Simulation summary

compound	symmetry	system	functional	remark	result
beta-Ga2O3	C2/m	C on O's site next to Fe on Ga's site	DFT-HSE06	the host may rearrange around C_O–Fe_Ga(+5); C_O–Fe_Ga(+5) may not be converged	association energy (positive means attraction) for C_O⁴⁺ + Fe_Ga⁺ ⇌ (C_O-Fe_Ga)⁵⁺ 1.26 eV
Si2N2O	Cmc21	B on Si's site next to N on O's site	DFT-r2SCAN	-	minimum energy found with respect to the nearest pair for charge -2 and defect–defect distance 3.34 Å -0.53 eV; minimum energy found with respect to the nearest pair for charge -2 and defect–defect distance 3.69 Å -0.60 eV; minimum energy found with respect to the nearest pair for charge -2 and defect–defect distance 3.76 Å -0.61 eV; minimum energy found with respect to the nearest pair for charge -2 and defect–defect distance 4.0 Å -0.63 eV